Crystal & Symmetry & System & Method & E_vac − E_CBM [eV] \\
\hline
AgCuTiTe3 (20-1) & C2/m & terminated by Te over Te and TiTe, from the bulk band edges & r2SCAN+rVV10 & 4.76 \\
KCaBr3 (010) & Pnma & terminated by Br over Ca, from the bulk band edges & HSE & 1.47 \\